Calculated properties

bare Ru(0001), N atom (in H3NSi3; bonded to 3 Si, and to Ru of the surface) of reacted trisilylamine (split into H6NSi3 (on Ru) and 3 × H (on Ru)), coverage 0.99 per nm² by r2SCAN+rVV10 (remark: other products may be lower) → shortest N-Si bond distance 1.80 angstrom, longest N–Si bond length 1.82 angstrom, distance from adsorbate N to the bonded surface Ru atom 2.20 angstrom, perpendicular height above the outermost heavy atom of the adsorbate-free substrate 2.2 angstrom
β-Si3N4(0001) with 6.0 NH2 and 6.0 NH per nm², surface N atom (bonded to 2 Si, and to Ga of the adsorbate; 1.4 Å below the adsorbate-free surface's top heavy atom) beside the adsorbed product of the step N-H* + GaEt3 → N-GaEt2* + C2H6, coverage 0.67 per nm² by r2SCAN+rVV10 (remark: the product may have lower forms) → shortest N-Si bond distance 1.71 angstrom, longest N–Si bond length 1.72 angstrom, N–Ga bond length to the adsorbate 1.98 angstrom
clean MgO(100) surface, N atom (bonded to 3 Si, and to Mg of the surface) of intact adsorbed trisilylamine, coverage 0.71 × 10¹⁴ cm⁻² by r2SCAN+rVV10 (remark: at best metastable, as a reacted form is lower) → shortest N-Si bond distance 1.76 angstrom, longest N–Si bond length 1.82 angstrom, distance from adsorbate N to the bonded surface Mg atom 2.43 angstrom, perpendicular height above the outermost heavy atom of the adsorbate-free substrate 2.4 angstrom